First-principles data

YScAl2 (Fm-3m); DFT (r2SCAN); reflectance at a wavelength of 450 nm: 55 %; reflectance at a wavelength of 550 nm: 61 %; reflectance at a wavelength of 633 nm: 60 %; reflectance at a wavelength of 650 nm: 59 %